Computed values

According to PBE+U, In2CrF5 (Cmcm) has a volume of 20.6 Å³ per atom.
At the EAM (force field) level, NiAgCu4Al2 (R3m) shows a volume of 13.8 Å³ per atom.
At the CHGNet 0.3.0 (machine-learned potential) level, CdZn2S2Se (I-4m2) (-1% [100] uniaxial strain) shows a volume of 23.3 Å³ per atom.
At the MACE-MPA-0 (machine-learned potential) level, ordered Ba0.5Sr0.5Zr0.5Ti0.5O3 (F-43m) shows a volume of 13.8 Å³ per atom.
At the GGA-PBE level, ScB3N4 (P3m1) shows a volume of 7.7 Å³ per atom.
At the bond-order (force field) level, ordered CdSe0.75Te0.25 (P3m1) (+1.2% (0001) biaxial strain) shows a volume of 29.5 Å³ per atom.
At the GGA-PBE level, La2Mn2N3Cl3 (P-6m2) shows a volume of 20.1 Å³ per atom.
At the GGA-PBEsol level, ordered K0.5Li0.5S (P3m1) shows a volume of 23.5 Å³ per atom.
At the r²SCAN level, HfZr2Ti3N6 (Cm) shows a volume of 10.8 Å³ per atom.
At the RPBE level, Li2Co3Ni3C2 (P-4m2) shows a volume of 10.7 Å³ per atom.
According to GGA-PBE, CaMnF4 (I4/mcm) has a volume of 13.4 Å³ per atom.
At the r²SCAN level, ordered Si0.5Ge0.5 (I-4m2) shows a volume of 16.9 Å³ per atom.
According to GGA-PBE, InGaZnO4 (R3m) has a volume of 12.1 Å³ per atom.
At the PET-OMAD-S (machine-learned potential) level, Hf3CN2 (C2/m) shows a volume of 11.7 Å³ per atom.
According to vdW-DF-cx, Pt5SbPb (P4/mmm) has a volume of 18.5 Å³ per atom.
According to LDA, Si2C3 (I-4m2) (-1.2% [001] uniaxial strain) has a volume of 9.1 Å³ per atom.